First-principles data

Within r²SCAN, a neutral Ti interstitial in Ba2TiPbO6 (space group P4mm) (30-atom cell, from the pure elements) is found to have a formation energy of -1.7 eV.